Calculated properties

Crystal	Case	Theory	Zn–I Wiberg bond index	Minimum zinc–water Wiberg bond index	Largest Zn–water Wiberg bond order
aqueous [ZnI(H2O)5]⁺	octahedral, singlet	ωB97M-V/SMD//B3LYP-D4 with no outer waters	0.28	0.09	0.10